First-principles data

RPBE//r2SCAN+rVV10 gives the reaction SiH3Cl(g) → SiH3* + Cl* (dissociative adsorption; SiH3 goes to the C atom and Cl to the Si atom) at an atom of a step's edge and a top atom bonded to it (bare Si and bare C) on otherwise H-passivated 4H-SiC(000-1) surface with bilayer-high steps (2.62 nm² cell) (remark: not checked against measurements) an energy of adsorption before reaction, with negative values for bound states of 0.22 eV and a reaction energy relative to the separated reactants of -2.23 eV.
r2SCAN+rVV10 gives the reaction SiHCl3(g) → SiHCl2* + Cl* (dissociative adsorption; SiHCl2 goes to the Ge atom and Cl to the Si atom) at the two atoms of one dimer (bare Si and bare Ge) on otherwise H-covered Si0.5Ge0.5(001)-2×1, strained to the lattice of Si (−2.0%) (2.36 nm² cell) (remark: not checked against measurements; one random arrangement of the alloy) an energy of adsorption before reaction, with negative values for bound states of -0.42 eV and a reaction energy relative to the separated reactants of -2.15 eV.
RPBE//r2SCAN+rVV10 predicts that the reaction O-H* + Si2H6 → O-SiH3* + SiH4 (first ligand exchange) on α-cristobalite SiO2(101) with 4.9 single silanols per nm² (1.63 nm² cell) (remark: not checked against measurements) has an energy of adsorption before reaction, with negative values for bound states of 0.25 eV, a reaction energy after desorption of the gaseous product, relative to the separated reactants of -0.65 eV, a reaction energy to the adsorbed product state, referenced to the separated reactants, before desorption of -0.56 eV and an E$_{des}$ (product) of -0.09 eV.
HSE06-D3(BJ)//r2SCAN+rVV10 gives the reaction Ge2H6(g) + H* → GeH3* + GeH4(g) (exchange with a surface group; the molecule's Ge atom gives one of its own H atoms to the leaving group, and takes the surface's) at a surface Ge atom on Ge(111):H (1.25 nm² cell) (remark: not checked against measurements) an energy of adsorption before reaction, with negative values for bound states of -0.37 eV, a reaction energy after desorption of the gaseous product, relative to the separated reactants of -0.40 eV, a reaction energy to the adsorbed product state, referenced to the separated reactants, before desorption of -0.62 eV and an E$_{des}$ (product) of 0.22 eV.
r2SCAN+rVV10 gives the etch step (*Si)(*SiH)2SiF + H2O(g) → (*SiH)2SiF(OH) + *SiH (H2O breaking the Si-Si back bond) on (110)-oriented silicon in which every top surface atom carries one H atom (1.25 nm² cell) (remark: not checked against measurements) an energy change on adsorption of the intact reactant (negative if bound) of -0.24 eV and a reaction energy from separated reactants to product of -0.59 eV.
HSE06-D3(BJ)//r2SCAN+rVV10 gives the ligand transfer F* + Hacac → acac* + HF, which hands acac to a top Zr atom (originally bonded to 6 F) on (100)-oriented β-ZrF$_4$ surface (1.54 nm² cell) (remark: not checked against measurements) an energy of adsorption before the reaction step (negative if bound) of -1.74 eV, a ΔE$_r$ from isolated reactants to desorbed products of -0.99 eV, a reaction energy to the adsorbed products, referenced to the separated reactants, excluding desorption of -1.31 eV, a reaction energy of the product desorption step of 0.32 eV and an energy of reaction from isolated reactants to desorbed products, with the surface in its most stable structure found of -1.10 eV.
rev-vdW-DF2//r2SCAN+rVV10 predicts that the reaction N-SiH2I* + NH2 → N-SiHI* + NH3 (hydrogen abstraction by a radical; following N-H* + SiH2I2 → N-SiH2I* + HI; the grafted Si is bonded to one NH of the surface) on β-Si$_3$N$_4$(0001) with NH$_2$ at 6.0 × 10¹⁴ cm⁻² and NH at 6.0 × 10¹⁴ cm⁻² (1.50 nm² cell) (remark: not checked against measurements; no other adsorption site was searched) has an energy change on reactant adsorption (adsorbed minus separated) of -0.25 eV.